Simulation summary

## Co2GeSi (P21)
DFT-PBE results
volume: 12 Å³ per atom

## monoclinic MgSn2GeO4 (Cm), at a pressure of 2 GPa
rev-vdW-DF2 results
volume: 14 Å³ per atom